{"formula": "transition state of the gas-phase reaction Si(CH3)3(NHSi(CH3)3) + Si(O)(OSiH3)3 → Si(CH2)(CH3)2(NHSi(CH3)3) + Si(OH)(OSiH3)3", "case": "doublet path; second reactant: a molecular model of a non-bridging oxygen, which is an Si-O radical; surface modeled: silica", "xc": "ωB97X-D3(BJ)", "r(C–H) for the bond being broken [Å]": 1.16, "Mayer bond order of the breaking C–H bond": 0.76, "O-H distance (forming bond) [Å]": 1.50, "Mayer bond index for the forming O-H bond": 0.18}